Calculated properties

Formula, Symmetry, Theory, Energy of formation [eV/atom], experimental value
monoclinic MgTiCl4, No. 13, r²SCAN+rVV10, -2.03, -
cubic CoS, No. 205, r2SCAN, -0.34, "CoS (β, P63/mmc): formation enthalpy = -19.8 kcal/mol (298 K)"
triclinic TaSiO4, No. 1, r2SCAN, -2.85, -
hexagonal Th2IrTe, No. 194, r²SCAN+rVV10, -1.26, -
orthorhombic Al5BiP4, No. 25, r²SCAN+rVV10, -0.53, -
Ca5VP4, C2/m, r2SCAN, -1.21, -
monoclinic HfO(NO3)2, No. 15, r²SCAN+rVV10, -1.25, -
Be2AlGe2N5, P21, r2SCAN, -0.92, -